| Formula | Symmetry | System | Theory | Average Fermi velocity [×10⁵ m/s] |
|---|---|---|---|---|
| Hf2NiP | P21/m, no. 11 | structure optimized with r2SCAN, axes chosen so that c > a > b | DFT (PBEsol) | 3.64 |